Simulation summary

Compound & Space group & System & Method & Remark & Result \\
\hline
CsKCdSn & Amm2, orthorhombic & neutral interstitial K, 32-atom cell, from the pure elements & PBEsol+D3 & doubtful: it includes the strain energy of another functional's geometry & formation energy 0.35 eV \\
W2SeTe3 & Pmc21, orthorhombic & - & rVV10 & - & shear modulus (Hill average) 29.15 GPa; Young's modulus (Hill average) 71.01 GPa; Poisson's ratio (Hill average) 0.218 \\